| crystal | case | method | remark | CN_eff(Ti) | maximum titanium offset with respect to its site in the ideal structure [Å] | mean Hf–X distance (X = bonded atom) [Å] | shortest nearest-neighbour bond length at Hf sites [Å] | CN_eff(Hf) | maximum hafnium offset with respect to its site in the ideal structure [Å] |
|---|---|---|---|---|---|---|---|---|---|
| CaTiO<sub>3</sub>–CaHfO<sub>3</sub> perovskite superlattice with (111) orientation | 2 cation layers alternating with 2, unstressed Pc phase | r2SCAN+rVV10 | not checked against measurements | 6 | 0.03 | 2.064 | 2.044 | 6 | 0.03 |